Computed values

(001)-oriented cubic cobalt phosphoselenide surface [P213], 11.0 Å slab; r²SCAN; mean distance to the nearest neighbour: 2.238 Å; distance between the film's outermost nuclei: 9.783 Å; shortest distance between two atoms: 2.135 Å
BaRhAg2In4 [R-3m], (11-20) surface, 11.5 Å film; r²SCAN; mean distance to the nearest neighbour: 2.864 Å; distance between the film's outermost nuclei: 10.04 Å; shortest distance between two atoms: 2.673 Å
(311)-oriented cubic InNi3 surface [Pm-3m], 6.7 Å slab; PBEsol; mean distance to the nearest neighbour: 2.425 Å; distance between the film's outermost nuclei: 5.601 Å; shortest distance between two atoms: 2.325 Å
(001)-oriented monoclinic AgPt4 surface [C2/m], 12.0 Å slab; r²SCAN; mean distance to the nearest neighbour: 2.679 Å; distance between the film's outermost nuclei: 10.47 Å; shortest distance between two atoms: 2.636 Å
(010)-oriented orthorhombic In6YLa5 surface [Immm], 7.7 Å slab; r²SCAN; mean distance to the nearest neighbour: 3.230 Å; distance between the film's outermost nuclei: 7.391 Å; shortest distance between two atoms: 3.064 Å
(110)-oriented tetragonal Mn2TaTi3 surface [P4/mmm], 8.4 Å slab; r²SCAN; mean distance to the nearest neighbour: 2.525 Å; distance between the film's outermost nuclei: 6.247 Å; shortest distance between two atoms: 2.446 Å
(001)-oriented monoclinic Ni5Pt6Mn surface [P2/m], 19.4 Å slab; PBEsol; mean distance to the nearest neighbour: 2.594 Å; distance between the film's outermost nuclei: 17.21 Å; shortest distance between two atoms: 2.568 Å
LaCuIrGe2 [I-4m2], (100) surface, 6.3 Å film; r²SCAN; mean distance to the nearest neighbour: 2.531 Å; distance between the film's outermost nuclei: 4.804 Å; shortest distance between two atoms: 2.375 Å
(101)-oriented tetragonal ordered Hf2Ge0.5Si0.5 surface [P4/mcc], 10.2 Å slab; r²SCAN; mean distance to the nearest neighbour: 2.727 Å; distance between the film's outermost nuclei: 8.667 Å; shortest distance between two atoms: 2.618 Å
(11-20)-oriented rhombohedral V2CS surface [R-3m], 4.6 Å slab; PBEsol; mean distance to the nearest neighbour: 2.091 Å; distance between the film's outermost nuclei: 3.533 Å; shortest distance between two atoms: 1.947 Å
CoSn8 [P-62m], (10-10) surface, 6.9 Å film; r²SCAN; mean distance to the nearest neighbour: 2.772 Å; distance between the film's outermost nuclei: 4.857 Å; shortest distance between two atoms: 2.567 Å
(10-11)-oriented rhombohedral Au3Ba4 surface [R-3m], 9.4 Å slab; r²SCAN; mean distance to the nearest neighbour: 3.254 Å; distance between the film's outermost nuclei: 8.438 Å; shortest distance between two atoms: 3.155 Å
InGa3PAs3 [P1], (010) surface, 4.0 Å film; HSE06; mean distance to the nearest neighbour: 2.383 Å; distance between the film's outermost nuclei: 2.699 Å; shortest distance between two atoms: 2.292 Å
(010)-oriented monoclinic Rh3Ir4Fe surface [C2/m], 6.7 Å slab; r²SCAN; mean distance to the nearest neighbour: 2.572 Å; distance between the film's outermost nuclei: 5.192 Å; shortest distance between two atoms: 2.543 Å
(110)-oriented tetragonal CuPdSc2 surface [P4/mmm], 6.9 Å slab; r²SCAN; mean distance to the nearest neighbour: 2.737 Å; distance between the film's outermost nuclei: 4.617 Å; shortest distance between two atoms: 2.634 Å
(001)-oriented orthorhombic SnLa surface [Cmcm], 13.2 Å slab; r²SCAN; mean distance to the nearest neighbour: 3.144 Å; distance between the film's outermost nuclei: 11.33 Å; shortest distance between two atoms: 2.910 Å